## an O vacancy near the interface of amorphous HfO2 on amorphous In3GaZn2O8, 6.6 Å into the amorphous In3GaZn2O8 from interface 2, at a site bonded to 1 Ga + 1 In + 1 Zn
HSE06 results
remark: one site in one model; shallow levels aren't counted; the defect moves or rebonds away from this site; a nearby site is lower; a lower state of another sort isn't counted; a lower structure may be missing
stable charge with the Fermi level at the VBM of amorphous In3GaZn2O8: 2 e
stable charge with the Fermi level at the CBM of amorphous In3GaZn2O8: 0.00 e